First-principles data

* ZnNiSb (P4/nmm, tetragonal), no spin: r2SCAN volumetric mass density 8.21 g/cm³, energy of cohesion 3.08 eV/atom, DOS at the Fermi level 0.35 per eV per atom
* TaFr2OF5 (I4mm, tetragonal): r2SCAN+rVV10 atomic volume 22.0 Å^3/atom